phonons alone in r2SCAN, at 300 K predicts that trigonal Pt-Au-Sn compound PtAuSn2 (P-3m1, trigonal) has a mean free path of electrons at 300 K in r2SCAN of 7.1 nm.

phonons alone in r2SCAN, at 300 K gives tetragonal lithium platinum hydride (Li2PtH2) (I4/mmm, tetragonal) a mean free path of electrons at 300 K in r2SCAN of 55.5 nm.

phonons alone in r2SCAN, at 300 K predicts that LuAu2 (I4/mmm) has a mean free path of electrons at 300 K in r2SCAN of 19.7 nm.

phonons alone in r2SCAN, at 300 K predicts that cubic niobium ruthenium hydride (NbRu3H) (Pm-3m, cubic) has a mean free path of electrons at 300 K in r2SCAN of 7.3 nm.

phonons alone in r2SCAN, at 300 K gives cubic Li-Ir-Al compound LiIrAl2 (Fm-3m, cubic) a mean free path of electrons at 300 K in r2SCAN of 10.0 nm.

phonons alone in r2SCAN, at 300 K gives hexagonal Cs-Ni-In compound CsNi2In9 (P6/mmm, hexagonal) a mean free path of electrons at 300 K in r2SCAN of 10.9 nm.

phonons alone in r2SCAN, at 300 K predicts that tetragonal Sr-Mg-Pd compound SrMg2Pd2 (I4/mmm, tetragonal) has a mean free path of electrons at 300 K in r2SCAN of 24.7 nm.

phonons alone in r2SCAN, at 300 K gives tetragonal Pd-Hg compound Pd3Hg2 (I4/mmm, tetragonal) a mean free path of electrons at 300 K in r2SCAN of 36.7 nm.

phonons alone in r2SCAN, at 300 K predicts that cubic Mg-Rh-Sn compound MgRh2Sn (Fm-3m, cubic) has a mean free path of electrons at 300 K in r2SCAN of 34.1 nm.

phonons alone in r2SCAN, at 300 K gives orthorhombic Rb-Na compound RbNa2 (Imma, orthorhombic) a mean free path of electrons at 300 K in r2SCAN of 15.0 nm.

phonons alone in r2SCAN, at 300 K predicts that LaInSb2 (Cmcm) has a mean free path of electrons at 300 K in r2SCAN of 9.9 nm.

phonons alone in r2SCAN, at 300 K predicts that orthorhombic calcium aluminum germanide (Ca3Al2Ge2) (Immm, orthorhombic) has a mean free path of electrons at 300 K in r2SCAN of 8.4 nm.

phonons alone in r2SCAN, at 300 K predicts that hexagonal Sc-Be compound ScBe5 (P6/mmm, hexagonal) has a mean free path of electrons at 300 K in r2SCAN of 13.5 nm.

phonons alone in r2SCAN, at 300 K gives CuBeSi (F-43m) a mean free path of electrons at 300 K in r2SCAN of 10.5 nm.

phonons alone in r2SCAN, at 300 K gives Ti2NbB4 (Pmm2) a mean free path of electrons at 300 K in r2SCAN of 17.1 nm.

phonons alone in r2SCAN, at 300 K gives hexagonal titanium beryllium carbide (TiBeC) (P6_3/mmc, hexagonal) a mean free path of electrons at 300 K in r2SCAN of 23.0 nm.